DFT results

crystal, symmetry, method, remark, formation enthalpy [eV per atom]
Ca2Al2S2Se3, #164, DFT (LDA), -, -1.51
ordered Hf0.5Ti0.5Se2, #15, DFT-HSE06, doubtful: it includes the strain energy of another functional's geometry, -1.40
YCuGa5, #123, DFT-r2SCAN, -, -0.34
AgHg2TlSe2S2, #8, DFT-r2SCAN, -, -0.22
TiPdCuAu, I-4m2, DFT-PBEsol, -, -0.39
SrCoSi, #129, DFT-HSE06, -, -0.31
ScCd2, P6/mmm, DFT (LDA), -, -0.31
HfTaCu, P4/nmm, AM05, -, -0.07
IF, #14, HSE06+D3(BJ), doubtful: it includes the strain energy of another functional's geometry, -1.06
Nb4GaSi, #97, MS2, doubtful: it includes the strain energy of another functional's geometry, -0.44
CaPdGa2Si, #44, PET-OMat-S (machine-learned potential), -, -0.56
LiTlGeF6, #149, DFT-PBEsol, -, -2.50
InAl2PSb2, #156, DFT (LDA), -, -0.14
CdSnAsSb, #24, BEEF-vdW, doubtful: it includes the strain energy of another functional's geometry, -0.05
Si4Se7S, P3m1, PET-OMat-S+D3(BJ) (machine-learned potential), -, -0.39
ordered TiPtSn0.5Si0.5, #160, DFT (LDA), doubtful: it includes the strain energy of another functional's geometry, -0.89
TaCo2, Cmmm, DFT-r2SCAN, -, -0.08
AlNbO4, #30, r2SCAN+D3(BJ)-ATM, -, -3.07
Ru5Pt3, P-6m2, PET-OMAD-S (machine-learned potential), -, 0.02
Cu8SF6, #148, r2SCAN+D4, -, -0.98
Ca2MgN2, Cc, DFT-r2SCAN, -, -0.86
MnZnGe, P4/nmm, DFT (LDA), not the ground state; doubtful: it includes the strain energy of another functional's geometry, 0.07
ordered In0.625Ga0.375Sb, #160, BEEF-vdW, doubtful: it includes the strain energy of another functional's geometry, -0.10
InVO4, #88, DFT (LDA), -, -2.27